First-principles data

- Hg3ZnTe4 (space group R3m), V substituting for Zn, 1 in 4: LDA net spin moment of the cell 2.926 μB, largest spin moment on one atom 3.028 μB
- Zr$_2$B (space group R3m), neutral missing Zr atom (site 1 of 4), 24-atom supercell, Zr-rich conditions: LDA (remark: doubtful: it includes the strain energy of another functional's geometry) formation energy 4.36 eV
- HfZrCTe (space group P6$_3$mc), neutral missing Te atom, supercell of 32 atoms: HSE06 density of states within about 0.4 eV of the Fermi level 0.258 states/eV per atom
- Cd$_4$Se$_3$Te (space group R3m): HSE06 theoretical band gap 0.90 eV